Simulation summary

| Formula | Space group | Functional | Result |
|---|---|---|---|
| ZrSeS | P3m1 | r²SCAN+rVV10 and r²SCAN | frequency of the most intense Raman mode 234 cm^-1; percentage share of the strongest Raman line in the spectrum's area 79; Raman efficiency of the strongest peak 9200 ×10⁻⁹ per cm per sr; Raman efficiency summed over all modes 12000 ×10⁻⁹ per cm per sr; orientationally averaged clamped-ion permittivity 9.52 |
| WSeS | P3̄m1 | r²SCAN+rVV10 and r²SCAN | frequency of the most intense Raman mode 286 cm^-1; percentage share of the strongest Raman line in the spectrum's area 48; Raman efficiency of the strongest peak 1900 ×10⁻⁹ per cm per sr; Raman efficiency summed over all modes 3900 ×10⁻⁹ per cm per sr; orientationally averaged clamped-ion permittivity 11.23 |
| K₂Se₂O₇ | C2/c | r2SCAN meta-GGA | frequency of the most intense Raman mode 901 cm^-1; percentage share of the strongest Raman line in the spectrum's area 31; Raman efficiency of the strongest peak 150 ×10⁻⁹ per cm per sr; Raman efficiency summed over all modes 480 ×10⁻⁹ per cm per sr; orientationally averaged clamped-ion permittivity 2.50 |
| ordered AlSb₀.₂₅As₀.₇₅ | P4̄3m | r²SCAN+rVV10 and r²SCAN | frequency of the most intense Raman mode 347 cm^-1; percentage share of the strongest Raman line in the spectrum's area 49; Raman efficiency of the strongest peak 840 ×10⁻⁹ per cm per sr; Raman efficiency summed over all modes 1700 ×10⁻⁹ per cm per sr; orientationally averaged clamped-ion permittivity 8.80 |
| two-layer pseudowollastonite (CaSiO₃) | C2/c | r2SCAN meta-GGA | frequency of the most intense Raman mode 577 cm^-1; percentage share of the strongest Raman line in the spectrum's area 22; Raman efficiency of the strongest peak 26 ×10⁻⁹ per cm per sr; Raman efficiency summed over all modes 120 ×10⁻⁹ per cm per sr; orientationally averaged clamped-ion permittivity 2.72 |
| C15 TaV₂ | Fd3̄m | r2SCAN meta-GGA | frequency of the most intense Raman mode 155 cm^-1 |
| CaBi₂PdO₆ | R3 | r2SCAN meta-GGA | frequency of the most intense Raman mode 66 cm^-1; percentage share of the strongest Raman line in the spectrum's area 31; Raman efficiency of the strongest peak 3200 ×10⁻⁹ per cm per sr; Raman efficiency summed over all modes 10000 ×10⁻⁹ per cm per sr; orientationally averaged clamped-ion permittivity 6.76 |
| inverse spinel MgIn₂O₄ | P4₁22 | r2SCAN meta-GGA | frequency of the most intense Raman mode 667 cm^-1; percentage share of the strongest Raman line in the spectrum's area 23; Raman efficiency of the strongest peak 77 ×10⁻⁹ per cm per sr; Raman efficiency summed over all modes 340 ×10⁻⁹ per cm per sr; orientationally averaged clamped-ion permittivity 4.01 |
| Ge(SeO₃)₂ | P2₁/c | r2SCAN meta-GGA | frequency of the most intense Raman mode 552 cm^-1; percentage share of the strongest Raman line in the spectrum's area 40; Raman efficiency of the strongest peak 320 ×10⁻⁹ per cm per sr; Raman efficiency summed over all modes 820 ×10⁻⁹ per cm per sr; orientationally averaged clamped-ion permittivity 3.33 |
| GaIrS | Pmn2₁ | r2SCAN meta-GGA | frequency of the most intense Raman mode 380 cm^-1; percentage share of the strongest Raman line in the spectrum's area 28; Raman efficiency of the strongest peak 20000 ×10⁻⁹ per cm per sr; Raman efficiency summed over all modes 70000 ×10⁻⁹ per cm per sr; orientationally averaged clamped-ion permittivity 17.12 |
| ordered Hg₀.₂Cd₀.₈S | R3m | r²SCAN+rVV10 and r²SCAN | frequency of the most intense Raman mode 197 cm^-1; percentage share of the strongest Raman line in the spectrum's area 43; Raman efficiency of the strongest peak 440 ×10⁻⁹ per cm per sr; Raman efficiency summed over all modes 1000 ×10⁻⁹ per cm per sr; orientationally averaged clamped-ion permittivity 6.19 |
| ordered GeSe₀.₅S₀.₅ | R3m | r²SCAN+rVV10 and r²SCAN | frequency of the most intense Raman mode 279 cm^-1; percentage share of the strongest Raman line in the spectrum's area 42; Raman efficiency of the strongest peak 1900 ×10⁻⁹ per cm per sr; Raman efficiency summed over all modes 4400 ×10⁻⁹ per cm per sr; orientationally averaged clamped-ion permittivity 8.35 |
| δ-AuSn | - | r2SCAN meta-GGA | frequency of the most intense Raman mode 105 cm^-1 |
| L21 ScPd₂In | - | r2SCAN meta-GGA | frequency of the most intense Raman mode 93 cm^-1 |
| Cu₃POSe₃ | Cm | r2SCAN meta-GGA | frequency of the most intense Raman mode 292 cm^-1; percentage share of the strongest Raman line in the spectrum's area 35; Raman efficiency of the strongest peak 17000 ×10⁻⁹ per cm per sr; Raman efficiency summed over all modes 47000 ×10⁻⁹ per cm per sr; orientationally averaged clamped-ion permittivity 9.00 |
| MgZn3O4 | Pmn21 | r2SCAN meta-GGA | frequency of the most intense Raman mode 93 cm^-1; percentage share of the strongest Raman line in the spectrum's area 12; Raman efficiency of the strongest peak 5.6 ×10⁻⁹ per cm per sr; Raman efficiency summed over all modes 45 ×10⁻⁹ per cm per sr; orientationally averaged clamped-ion permittivity 3.78 |